Simulation summary

rock-salt zirconium(IV) carbide (Fm-3m), under biaxial strain of +1.5% in the (001) plane / DFT (PBEsol) / ρ(300 K) 18.1 uOhm cm [experiment: unstrained ZrC (Fm-3m): resistivity 42 μΩ cm (298 K)]
hexagonal vanadium diboride, external pressure of 10 GPa / r2SCAN meta-GGA / ρ(300 K) 7.0 uOhm cm [experiment: VB2 (P6/mmm) at ambient pressure: resistivity 16 μΩ cm]
AlB2-type ScB2 (P6/mmm), +1.6% biaxial strain in the (10-10) plane, other dimensions held / DFT (PBEsol) / ρ(300 K) 8.8 uOhm cm [experiment: unstrained ScB2 (P6/mmm): resistivity 55 μΩ cm]
YAg2B2C (I4/mmm) / DFT (PBEsol) / ρ(300 K) 18.6 uOhm cm
hcp Hf (P63/mmc), +4.5% shear strain between [0001] and [11-20] / DFT (PBEsol) / ρ(300 K) 34.0 uOhm cm [experiment: unstrained Hf (hcp, P63/mmc): resistivity 35.1 μΩ cm (293 K)]
Ag-Cu-Al compound AgCuAl (F-43m) / r2SCAN meta-GGA / ρ(300 K) 6.3 uOhm cm
Ir-Al compound IrAl2 (P4/mmm) / r2SCAN meta-GGA / ρ(300 K) 8.0 uOhm cm
titanium niobium carbide TiNbC2 (P4/mmm) / r2SCAN meta-GGA / ρ(300 K) 18.5 uOhm cm
tantalum niobium molybdenum carbide TaNbMoC2 (R3m) / DFT (PBEsol) / ρ(300 K) 23.5 uOhm cm
CoNiGe2 (P4/mmm), on the lattice of CoNiSi2 / DFT (PBEsol) / ρ(300 K) 21.7 uOhm cm
titanium(III) nitride / r2SCAN meta-GGA / ρ(300 K) 16.9 uOhm cm [experiment: resistivity 25 μΩ cm (bulk)]
iridium, under biaxial strain of +1.5% in the (001) plane / DFT (PBEsol) / ρ(300 K) 4.9 uOhm cm [experiment: unstrained Ir (fcc, Fm-3m): resistivity 5.3 μΩ cm (273 K)]